When Ru3Ni2Cu (#5) is calculated with PBEsol, the lattice parameter a is 4.472 Å, the lattice constant b is 7.714 Å, the unit cell dimension c is 4.457 Å, the density ρ is 11.06 g/cc, the avg. NN distance rNN is 2.555 Å and the lattice angle β of the conventional cell is 109.0 degrees.
When Se substituting for I (site 1 of 2) in CuFeBr2I2 (P1) (1 in 8) is calculated with HSE06, the lattice parameter a is 6.270 Å, the lattice constant b is 6.234 Å, the unit cell dimension c is 6.935 Å, the mean dopant-site bond length (CN = 2) is 2.313 Å and the per-atom volume change ΔV/V0 is -2.648 %.
We ran HSE06 on MgYCuP2 (#156) and found that its lattice parameter a is 4.039 Å, its unit cell dimension c is 6.715 Å, its density ρ is 4.178 g/cc, its avg. NN distance rNN is 2.532 Å and its minimum atomic pair distance r_min is 2.427 Å.
We ran r2SCAN on a Pd_Ni center (site 1 of 3) in parkerite-type Ni3Bi2Se2 (1 in 12) and found that its lattice parameter a is 11.32 Å, its lattice constant b is 8.242 Å, its unit cell dimension c is 8.101 Å, its mean dopant-site bond length (CN = 2) is 2.440 Å and its per-atom volume change ΔV/V0 is 1.293 %.
When BaSiO3 (#166) is calculated with r2SCAN, the lattice parameter a is 5.551 Å, the unit cell dimension c is 19.98 Å, the density ρ is 5.983 g/cc, the avg. NN distance rNN is 2.009 Å and the Si–neighbour distance averaged over the 6 closest atoms is 1.826 Å. When BaSiO3 (P212121) is measured, the density is 4.4 g/cm³ (given as specific gravity).
When CdTiTeO6 (P312) is calculated with r2SCAN, the lattice parameter a is 5.161 Å and the unit cell dimension c is 4.807 Å.
We ran r2SCAN on Sc4As3Te (#194) and found that its lattice parameter a is 3.938 Å and its unit cell dimension c is 25.80 Å.
When a H_O center in Bi3Se3O (#176) (1 in 4) is calculated with r2SCAN, the lattice parameter a is 8.672 Å, the unit cell dimension c is 6.096 Å, the mean dopant-site bond length (CN = 3) is 2.237 Å and the per-atom volume change ΔV/V0 is -0.695 %.
When a Sn_In center (site 2 of 3) in YSc3In3N7 (#8) (1 in 9) is calculated with r2SCAN, the lattice parameter a is 14.33 Å, the lattice constant b is 3.282 Å, the unit cell dimension c is 7.966 Å, the mean dopant-site bond length (CN = 6) is 2.262 Å and the per-atom volume change ΔV/V0 is -0.188 %.
We ran PBEsol on a W_V center in TaVSi2As2 (#99) (1 in 4) and found that its lattice parameter a is 3.437 Å, its unit cell dimension c is 7.645 Å, its mean dopant-site bond length (CN = 9) is 2.619 Å and its per-atom volume change ΔV/V0 is 0.931 %.
When Pd5Ag (#123) is calculated with r2SCAN, the lattice parameter a is 2.775 Å and the unit cell dimension c is 11.91 Å.
We ran r2SCAN on Ti8MnCu3 (#123) and found that its lattice parameter a is 2.948 Å and its unit cell dimension c is 20.73 Å.